Simulation summary

Crystal	Space group	Method	Result
Na2LiVCl6	R3	r2SCAN+U	TC 2.6 K; magnetic transition temperature from mean-field theory (MFT) 3.5 K; Weiss temperature 3.5 K; bandwidth of the spin-wave dispersion 1.4 meV; spin-wave stiffness constant D 6.3 meV Å²; exchange stiffness constant Aex 0.02 pJ/m
BaCeCl6	C2/m	r2SCAN+rVV10	hole effective mass mh* at 9° from [001] 1.9 m0; hole mass along the b-axis 2.1 m0; m* of holes at 9° from the normal to (100) 3.5 m0
UNiZn	P-62m	r2SCAN meta-GGA	V/N 16.9 Å^3/atom
Ba4SeSI2	P2/m	HSE06 hybrid DFT	calculated E_gap with SO coupling 0.00 eV